{"formula": "BiSbI₂Br₄", "case": "sheet", "xc": "LDA", "remark": "doubtful: it includes the strain energy of another functional's geometry", "mixing energy relative to isostructural BiSbI₆ and BiSbBr₆ sheets [meV/atom]": 2.306}